praseodymium cobalt boride Pr₃Co₁₃B₂ (space group P6/mmm) by r2SCAN meta-GGA => density 8.32 g/cm³, energy above competing phases 84 meV/atom, states at Fermi level 0.89 per eV per atom
Mn₂Ir intermetallic (space group Cmmm) by r2SCAN meta-GGA => density 12.13 g/cm³, energy above competing phases -21 meV/atom, cohesive energy 4.95 eV/atom, states at Fermi level 0.26 per eV per atom